Calculated properties

BaSrMgS2I2 (I4mm) was studied in N12, where its longitudinal speed of sound in a polycrystal equals 3.520 km/s, its transverse speed of sound in a polycrystal equals 1.971 km/s and its elastic Debye temperature equals 210.3 K. Lead on the indium site in MgIn2SnAs4 (I-42m) (1 in every 10 substituted) was studied in MACE-MPA-0 (machine-learned potential), where its substitution energy equals 0.9 eV.